DFT results

tetragonal RbKCd2Cl4Br2 (I4/mmm)
functional: DFT (r2SCAN)
remark: doubtful: the cell and its end members may not have kept one structure
energy of mixing from KCdCl2Br and RbCdCl2Br in the P4/mmm structure: 0.139 meV/atom